First-principles data

When ordered Zr0.5Ti0.5O2 [Pmn21] (under biaxial strain of +1.6% in the (010) plane) is calculated with DFT (PBEsol), the longest Ti bond length in the first coordination shell is 2.025 angstrom and the strain perpendicular to the (010) plane is -1.782 %.

We ran PET-OMAD-S+D3(BJ) (machine-learned potential) on ordered Cs0.5Na0.5F [R-3m] (under biaxial strain of +1.5% in the (0001) plane) and found that its elastic strain energy is 1.542 meV atom⁻¹ and its average in-plane normal stress (+ tensile, − compressive) is 0.868 GPa.

We ran HSE06 hybrid DFT on TiHfPbCaO6 [Pm] (6 GPa) (remark: doubtful: the cells may differ in a second way, such as a distortion that only some of them made, so their differences needn't come from the stated change) and found that its computed E_gap is 3.6 eV.

We ran DFT (PBEsol) on Ni3Pt2Co [Cm] (under biaxial strain of +0.8% in the (100) plane) and found that its mean density of states in a window of roughly ±0.2 eV centred on EF is 1.303 states/eV per atom, its near-EF spin polarization is -67.63 %, its maximum atom-resolved spin moment is 1.871 Bohr magnetons, its elastic strain energy is 1.500 meV atom⁻¹ and its average in-plane normal stress (+ tensile, − compressive) is 2.340 GPa.

We ran r2SCAN meta-GGA on alpha-quartz SiO2 (1.5 GPa) and found that its static εr is 5. In experiments on SiO2 (quartz, P3121) at ambient pressure, the static permittivity is 4.68 (single crystal).

We ran DFT-LDA on InLaSTe [R3m] and found that its computed smallest direct gap is 1.492 eV.

When SrPbSe2 [R-3m] is calculated with DFT (PBEsol), the computed smallest direct gap is 1.366 eV.

We ran HSE06 hybrid DFT on CuNa2ClBr2 [P3m1] (keeping the Ag2CuClBr2 lattice) and found that its computed E_gap is 3.4 eV.

When ordered Cd0.5Zn0.5Se0.5Te0.5 [R3m] is calculated with DFT (PBE), the formation energy from the elements is -0.5 eV/atom.

When MgGe2O3 [P4mm] (keeping the MgSn2O3 lattice) is calculated with HSE06@PBE, the computed E_gap is 2.1 eV.

When Na4AsBr [I4/mmm] (under biaxial strain of -3% in the (001) plane) is calculated with DFT (PBE), the volume is 27 Å³/atom.

We ran DFT (PBEsol) on NaCl-type TlBr and found that its νH is 0.344, its speed of sound (longitudinal, polycrystalline) is 2.149 km/s, its aggregate shear-wave velocity VS is 1.048 km/s and its Debye temperature from elastic wave velocities is 107.0 K. Experimentally, TlBr (CsCl type, Pm-3m) has a transverse speed of sound of 1.096 km/s (single crystal, 298 K, Hill average of single-crystal constants, ultrasonic pulse). Experimentally, TlBr (Pm-3m) has a Poisson's ratio of 0.32, a longitudinal speed of sound of 2.13 km/s (298 K) and a Debye temperature of 114 K (from elastic constants).

When defect chalcopyrite In2CdSe4 is calculated with PET-MAD-S 1.6 (machine-learned potential), the formation energy from the elements is -0.7 eV/atom.

When Lu2RuFeSi2 [P-4m2] (on the lattice of Ce2RuFeSi2) is calculated with LDA (VWN), the mean density of states in a window of roughly ±0.2 eV centred on EF is 0.786 states/eV per atom.

We ran PBE+D3(BJ) on ordered BiTe0.5Se0.5 [P3m1] (uniaxial [1-100] strain of -1.5%) and found that its lattice parameter a is 4.280 angstrom, its unit-cell parameter c is 23.29 angstrom, its density is 8.347 g/cm^3, its average distance from each atom to its closest neighbor is 3.007 angstrom, its d_min(Bi–first shell) is 2.888 angstrom and its longest Bi bond length in the first coordination shell is 3.367 angstrom.

When Al2NiTa [I-4m2] (uniaxial [110] strain of +2%) is calculated with EAM (force field) (remark: doubtful: it relaxed to a cell whose proportions differ from the given one's by over 8%), the elastic strain energy is 1.238 meV atom⁻¹ and the axial stress under uniaxial loading (tensile positive) is 1.266 GPa.